First-principles data

1. Zn₃WO₅ [P1, No. 1]: r²SCAN mean atomic volume 11.9 Å^3/atom
2. MgZnBi [P-3m1]: r2SCAN+rVV10 mean atomic volume 27.4 Å^3/atom
3. WRe₄OsC₃ [Cmc2₁, No. 36]: r²SCAN mean atomic volume 11.6 Å^3/atom
4. SrCuMn2O5 [P212121]: r2SCAN+U mean atomic volume 11.6 Å^3/atom